{"formula": "NbN", "sg": "P-6m2", "case": "interstitial F, under 1 bar of F2, if no compound forms", "xc": "RPBE on rescaled r²SCAN geometries", "remark": "not checked against measurements", "log₁₀ ceq (dissolved F atoms per host atom, T = 100 °C)": -21.4, "log₁₀ ceq (dissolved F atoms per host atom, T = 400 °C)": -14.1, "log₁₀ ceq (dissolved F atoms per host atom, T = 800 °C)": -10.8}
{"formula": "glassy La2Hf2O7", "case": "reaction La-O + H2O → La-OH + H-O of one molecule with one La-O bond, lowest-lying among such bonds considered", "xc": "rev-vdW-DF2 on r²SCAN+rVV10 geometries", "remark": "the same calculation in r2SCAN+rVV10 missed its lab check on reaction energies; a learned potential made the glass; the search is unsure in glasses with a metal; the attacked bond doesn't fully break; the energy may include a settling of the glass", "reaction energy relative to the gas-phase molecule and the pristine glass (negative = exothermic) [eV]": -1.55}
{"formula": "wz-Zn0.67Mg0.33O with a cation-site Ca concentration of 4.17%", "case": "zero external stress, single Zn30Mg16Ca2O48 SQS cell, concerted ferroelectric switching via layered hexagonal geometry", "xc": "PBEsol", "remark": "not checked against measurements", "ΔEsw (switching barrier) [meV per formula unit]": 53.3, "energy difference between the reversed and initial states at fixed dopant positions [meV per formula unit]": 0.4, "half the switched polarization along c [μC/cm²]": 80.3}
{"formula": "sphalerite (zinc sulphide)", "case": "Cl_{S}-V_{S} complex, energetically preferred configuration in each charge state", "xc": "DD-r²SCAN", "remark": "not checked against measurements", "lowest principal value of the force dipole tensor at defect charge q = +1, Fermi level at the top of the valence band (positive when it dilates the crystal) [eV]": -7.9, "elastic dipole tensor, middle principal component, q = +1, EF at VBM, positive if the defect expands the lattice [eV]": -3.4, "highest principal component of the elastic dipole tensor, P_max (charge state +1, Fermi level at the valence band maximum, positive for expansion of the host) [eV]": -0.6}
{"formula": "beta-Si3N4", "sg": "P63/m", "case": "Hg on Si's site, charge +1, spin 3/2, about C1 symmetry, nucleus: N with 2 Si at 1.74 Å and 1 Hg at 2.13 Å, with the most spin", "xc": "r²SCAN on HSE06 geometries", "remark": "the ground state is unsure", "¹⁴N nuclear quadrupole coupling constant [MHz]": 3.23, "Voronoi spin population of the atom [electrons]": 0.758}
{"formula": "oxidation of the In–As bond in the InAs cluster model In(OH)2(H2O)-AsH2 by H2O2 in aqueous solution", "case": "with 3 more explicit water molecules and 1 mol dm⁻³ etchant, oxidation in more than one step, not the most favourable route found", "xc": "r²SCAN-D4/SMD//B3LYP-D4", "remark": "this method missed its lab check; the metal has fewer neighbors than in many solids, so may react far more easily than its film; the metal may hold too few waters; ωB97M-V's barriers on metals are below measured ones", "activation free energy at 25 °C (largest rise from the reactants or any earlier minimum) [kJ/mol]": 69.5}
{"formula": "the aqueous oxidation of the Zn-Se bond of Zn(OH)(H2O)2-SeH (a cluster model of ZnSe) by H2O2", "case": "3 further explicit waters, etchant at 1 mol/L, multistep oxidation", "xc": "ωB97M-V/SMD//B3LYP-D4", "remark": "this method missed its lab check; probably too high, as this functional overestimates saddles with a long O-O bond; includes the metal's uptake of water; the metal may hold too few waters", "TS2 electronic energy relative to the reactant asymptote, concerted Se-O formation, Zn-Se and O-O cleavage with H transfer [kJ/mol]": 43.6}
{"formula": "clean Al(111)", "case": "surface Al atom (bonded to 9 Al, and to O of the adsorbate; 0.1 Å above the adsorbate-free surface's top heavy atom; one of 3 alike) beside reacted N2O (split into N2 (with no bond to the surface) and O (on Al)), at a coverage of 0.91/nm²", "xc": "r²SCAN+rVV10", "remark": "other products may be lower", "shortest Al-Al bond distance [Å]": 2.79, "Al-Al bond length (max) [Å]": 2.91, "Al(surface)-O(adsorbate) bond distance [Å]": 1.84}
{"formula": "Si-Si oxidation step for Si in HF/H2O2/H2O solution (cluster model: SiH2(OH)-SiH3)", "case": "3 extra waters included explicitly, relative to the preassociated etchant at 1 M, multistep oxidation path", "xc": "LC-ωPBE-D3(BJ)/SMD//B3LYP-D4", "remark": "this method missed its lab check", "activation free energy at 25 °C (largest rise from the reactants or any earlier minimum) [kJ/mol]": 117.9, "log₁₀(k_TST/s⁻¹) per bond (25 °C, [preassociated etchant] = 1 M)": -7.9}
{"formula": "gas-phase dissociative electron attachment e⁻ + Rh(iPr-amd)(C2H4) → Rh(C2H4)⁻ + iPr-amd", "case": "iPr-amd: N,N'-diisopropylacetamidinato", "xc": "r²SCAN-D4//ωB97X-D3(BJ)", "remark": "not checked against measurements", "thermochemical onset at 0 K [eV]": 2.58}
{"formula": "CO2 adsorbed on Si(100)-(2×1), with one NH2 and one H on each dimer, and every NH2 on the same side of the row", "case": "coverage 0.85 per nm², intact", "xc": "rev-vdW-DF2//r²SCAN+rVV10", "remark": "not checked against measurements; at best metastable, as a reacted form is lower in r2SCAN+rVV10", "adsorption energy E_ads (negative = exothermic) [eV]": -0.22}
{"formula": "amorphous oxide of Ga and Zn in the atomic ratio 2:1", "case": "Zn atom (with a share of the trapped electrons; neighbours O at 2.02 and 2.14 Å; H at 1.75 Å; nearest metal Ga at 2.42 Å; 1.16 Å from the defect) at an O vacancy with one H 2.3 Å away (charge -1; as H on metal; the missing O was bonded to 2 Ga and 1 Zn; the metals nearest to the vacant site are Zn at 1.2 Å, Ga at 1.7 Å, Ga at 2.5 Å, Ga at 3.0 Å and Ga at 3.1 Å)", "xc": "r2SCAN", "remark": "not checked against measurements; a learned potential made the glass; metals trap two of the electrons; without the cell's charged background, about 0.2 eV higher per unit of positive charge; with the core hole its sign may differ", "ΔEB(Zn 1s, initial state) with respect to the pristine-film Zn average [eV]": 1.10, "Zn 1s binding energy shift in the initial-state approximation, relative to the same atom without the defect [eV]": 0.81}
{"formula": "splitting of the SiH2-Si bond by HF at a (100)-type edge atom of a water-solvated ten-atom silicon cage with dangling bonds saturated by hydrogen", "case": "1 M etchant, 3 more waters treated explicitly, associative channel", "xc": "r²SCAN-D4/SMD//B3LYP-D4", "remark": "this method missed its lab check; the change with temperature is unreliable; rough, as its top isn't a saddle", "decadic logarithm of the Eyring–Polanyi rate per bond in s⁻¹ at 80 °C with etchant at 1 mol dm⁻³": -3.0}
{"formula": "an intermediate of the gas-phase ligand exchange Sc(CH3)Br2 + Al(CH3)3 → Sc(CH3)2Br + Al(CH3)2Br", "case": "singlet, with both the old and the new bonds", "xc": "ωB97M-V//ωB97X-D3(BJ)", "remark": "not checked against measurements", "enthalpy change from the free reactants at 298 K [kJ/mol]": -136.0}
{"formula": "inward N diffusion at Nb(110)", "case": "1.6 × 10¹⁴ N atoms/cm², from the preferred adsorption site to the preferred site up to 2.15 Å below the surface", "xc": "RPBE on rescaled rev-vdW-DF2 geometries", "remark": "the same calculation in rev-vdW-DF2 missed its lab check", "overall ΔE‡ (no ZPE correction) [eV]": 1.25}
{"formula": "one Nb atom on free-standing monolayer 1H-MoS2 with O in place of both S atoms of one column", "xc": "r²SCAN+rVV10", "remark": "not checked against measurements; a trap on the path costs more to leave", "through-plane migration barrier across the sheet from the landing site [eV]": 2.09}
{"formula": "gaseous SiMe(NMe2)3", "case": "name: tris(dimethylamino)(methyl)silane", "xc": "binary-encounter-Bethe (BEB) theory on G0W0 levels//ωB97X-D3(BJ)", "remark": "not checked against measurements", "total cross section for ionization by electron impact at 10 eV [Å²]": 0.824, "total cross section for ionization by electron impact at 12 eV [Å²]": 1.89, "total cross section for ionization by electron impact at 15 eV [Å²]": 4.83, "total cross section for ionization by electron impact at 20 eV [Å²]": 12.1, "total cross section for ionization by electron impact at 30 eV [Å²]": 22.6, "total cross section for ionization by electron impact at 50 eV [Å²]": 31.0}
{"formula": "first intermediate of aqueous Br2-driven oxidation of the Cd-S bond of Cd(OH)(H2O)2-SH, a CdS cluster model", "case": "3 further explicit waters, etchant at 1 mol/L, multistep oxidation; at this point: with the bond whole and no new group other than water on the metal", "xc": "B3LYP-D4/C-PCM", "Cd-S bond distance (bond to the leaving group) [Å]": 2.767}
{"formula": "gaseous SeEt2", "case": "name: diethylselenium", "xc": "binary-encounter-Bethe (BEB) theory on Hartree-Fock orbitals with an ωB97M-V threshold", "remark": "this method missed its lab check", "σ_max (total electron-impact ionization) [Å²]": 15.5}
{"formula": "CHCHCCO(ads) → CHCHC(ads) + CO(ads) on Ir(100)", "xc": "RPBE//rev-vdW-DF2", "remark": "not checked against measurements", "ΔE_rxn (species adsorbed separately) [eV]": -0.78}
{"formula": "m-hafnia", "case": "Nb_{Hf}-Si_{Hf} complex, charge -2, spin 1/2, about C1 symmetry, nucleus: O with 1 Si at 1.70 Å and 2 Hf at 2.11 to 2.15 Å, 4.55 Å from the atom with the most spin", "xc": "r²SCAN on HSE06 geometries", "remark": "may be spin-contaminated; in a test radical the isotropic part was over 25% off the all-electron value", "isotropic hyperfine interaction with the oxygen-17 nucleus [MHz]": 30.8, "anisotropic ¹⁷O hyperfine coupling constant b (A∥ = a + 2b) [MHz]": 7.57}
{"formula": "rutile SnO2", "sg": "P42/mnm", "case": "Cu on Sn's site, net spin 3 μB at charge 0 and 2 μB at charge -1", "xc": "DD-r²SCAN", "remark": "the spin is unsure; such values missed their lab check", "photoluminescence linewidth at 0 K for recombination of a conduction-band electron with the defect in charge state 0 [eV]": 0.52}
{"formula": "initially clean Mo(100) with 10.1 F atoms added per nm²", "case": "recoil ejection of Mo from the surface, 0 K, 0.79 nm² cell, Mo kicked outward along the normal, 9 Mo-Mo and 2 Mo-F bonds to the surface, 1.43 Å below the topmost atom", "xc": "RPBE on r²SCAN geometries", "remark": "the same calculation in r2SCAN missed its lab check on differences between elements' cohesive energies", "unrelaxed removal energy of neutral Mo (all atoms fixed) [eV]": 7.50}
{"formula": "SiO2/strained-Si0.5Ge0.5(001) (in-plane lattice constant of Si)", "case": "Si atom (bonded to 1 H at 1.67 Å, 1 O at 1.70 Å, 2 Si at 2.31 to 2.32 Å and 1 Ge at 2.36 Å; bonded to the added H; 2.5 Å into the Si0.5Ge0.5 from the interface) at interstitial H (charge -1; 3.3 Å into the Si0.5Ge0.5 from the interface) in a stack", "xc": "PBEsol ΔSCF on HSE06 geometries", "remark": "atoms' shifts narrowly missed their lab check; one small model of the interface; the alloy is an ordered stand-in; the frozen core made Si's shifts 12% too large in test molecules", "change in the same atom's Si 2p binding energy on introducing the defect [eV]": -0.88, "initial-state Si 2p binding energy shift relative to the same atom in the defect-free structure [eV]": -0.78, "screening part of the defect-induced Si 2p core-level shift (same atom, with vs. without the defect) [eV]": -0.10}
{"formula": "a-Al2O3/a-InGaZn4O7 stack", "case": "Zn atom (bonded to 4 O at 1.94 to 2.14 Å; 2.8 Å from the defect's centre; 0.4 Å into the amorphous InGaZn4O7 from the interface) at an O vacancy with added F (charge +1; 1.0 Å into the amorphous InGaZn4O7 from the interface) in a stack", "xc": "r²SCAN ΔSCF on HSE06 geometries", "remark": "atoms' shifts narrowly missed their lab check; one small model of the interface; includes a wider rearrangement of the stack", "change in the same atom's Zn 2p binding energy on introducing the defect [eV]": 0.81}
{"formula": "ferromagnetic Ni(100) with one Ni atom at a depth of 5.2 Å replaced by F", "xc": "RPBE on rescaled rev-vdW-DF2 geometries", "remark": "the same calculation in rev-vdW-DF2 missed its lab check on pure metals", "energy to replace nickel with fluorine, using ferromagnetic solid nickel and gas-phase HF minus ½ H2 as reservoirs [eV]": 3.21}
{"formula": "Si dangling bond with two Si and one O back bonds near the Si(001)/HfO2 interface", "case": "0.4 Å into the Si from interface 1, the upper (001) face of Si against HfO2, total charge 0, reaction: Si-H + H2O → Si-OH + H2", "xc": "HISS + transition-state theory with a kT/h prefactor", "remark": "one path at one site in one model; not checked against measurements", "log10(k_rev/s⁻¹) with zero-point energy correction at 125 °C": -14.7, "log10(k_rev/s⁻¹) with zero-point energy correction at 400 °C": -3.2}
{"formula": "the aqueous half-reaction [Cu(C4H4O4)(H2O)5] + e⁻ ⇌ [Cu(C4H4O4)(H2O)2]⁻ + 3 H2O", "case": "ligand, in any protonation state: succinate", "xc": "ωB97M-V/SMD//B3LYP-D4 with 12 explicit outer waters", "remark": "the method's mean absolute error on like measurements is 0.19 V", "E°_red (vs. SHE) [V]": 0.05}
{"formula": "regular As-As bond with added NH near the interface of Al2O3 on As-terminated In0.5Ga0.5As(001)", "case": "1.2 Å deep in In0.5Ga0.5As, interface 1, top As-terminated In0.5Ga0.5As(001)/Al2O3 interface", "xc": "HISS", "remark": "one site in one model; one charge is only metastable; a lower structure may be missing; the passivant doesn't stay bonded at the defect; includes a wider rearrangement of the stack; the same calculation in HSE06 missed its lab check", "defect transition level (+2/+1) above EV of In0.5Ga0.5As [eV]": -0.44}
{"formula": "reaction Ta(NH3)(Cp)* → Ta(Cp)* + NH3* on N-terminated ε-TaN(10-11)", "xc": "rev-vdW-DF2", "remark": "this method puts whole depositions too far uphill", "ΔE_rxn (species adsorbed separately) [eV]": -0.58}
{"formula": "O vacancy near the interface of SiO2 on polar 4H-SiC surfaces", "case": "3.5 Å into the amorphous SiO2 from interface 1, the Si face, (0001), of 4H-SiC against SiO2, total charge 0, reaction: Si-Si + a free H atom → Si• + H-Si, or a bridge of H", "xc": "LC-ωPBE", "remark": "one path at one site in one model; the start is hardly a minimum; the reactants have a lower arrangement; not checked against measurements", "forward activation energy [eV]": 0.01}
{"formula": "CH2CH2I adsorbed on Ru(0001) precovered with 2.9 tmm per nm²", "case": "1.02 nm² cell, tmm: trimethylenemethane", "xc": "r²SCAN+rVV10//rev-vdW-DF2", "remark": "the same calculation in rev-vdW-DF2 missed its lab check on clean surfaces; an adsorbed state may be short-lived", "formation energy E_f with respect to gaseous CH4, HI and H2 [eV]": 1.88}